Computed values

Cu3Ta7O19 (space group P63/m) was studied in HSE06, where its theoretical minimum direct band gap equals 2.69 eV, its theoretical band-gap energy (incl. SOC) equals 2.49 eV, its density equals 8.62 g/cc and its E_compound − E_competing phases equals 15 meV atom⁻¹.

La7SnTa7MoO32 (space group P1) was studied in r²SCANh, where its magnetic moment equals 0.00 μB per atom.

Within RPBE, a (0001)-oriented surface of SmPt4B (space group P6/mmm) is found to have an adsorption energy of atomic carbon at the GGA-RPBE level of 2.21 eV, a ΔE_ads(CH3) at the RPBE level of 0.44 eV and a DFT-RPBE adsorption energy of atomic carbon minus that of CH3 of 1.78 eV.

Within r²SCAN, ReTcO6 (space group Fm-3m) is found to have a magnetic moment of 0.00 μB per atom.

Calcium-site sodium in Ca4CdO5 (space group C2/m) was studied in the study of a defect (r²SCAN, against HSE06's band edges, with one trapped carrier's self-interaction removed), where its E_f(defect) at E_F = (E_V + E_C)/2 for the most favorable chemical potentials equals -0.53 eV.

Within r²SCAN+rVV10, Ba3Zn3(TeO6)(PO4)2 (space group P321) is found to have an elastic shear modulus of 37 GPa and a Young's modulus of 99 GPa.

Within r²SCAN, GaGeVO5 (space group Pnma) is found to have a theoretical minimum direct band gap of 1.07 eV.

Within r²SCAN, Hf3Sn2N2 (space group P-3m1) is found to have an atomic volume of 16.6 Å3/atom.